First-principles data

a shorted capacitor of wurtzite Al0.67Sc0.33N (0001) between Al(111) electrodes, 8 cation planes thick, ordered alloy with zigzag chains of the rarer cation, fcc Al strained to fit the film, abrupt single-domain model, with 1 N removed and 1 O added for each outermost cation at its top interface, polarized away from the top interface, at the interface that the polarization points toward by r²SCAN+rVV10 (remark: not checked against measurements) -> areal density of contacts from the film's Al to the electrode's Al 3.6 per nm², shortest length of contacts from the film's Al to the electrode's Al 2.73 Å, mean length of contacts from the film's Al to the electrode's Al 2.73 Å, areal density of contacts from the film's Sc to the electrode's Al 10.9 per nm², shortest length of contacts from the film's Sc to the electrode's Al 3.06 Å, mean length of contacts from the film's Sc to the electrode's Al 3.11 Å